First-principles data

* Y<sub>3</sub>RuIn<sub>3</sub>Si<sub>2</sub> [P-62m, No. 189]: DFT-r2SCAN Re ε<sub>r</sub> at 633 nm wavelength 11, ε″(633 nm) 18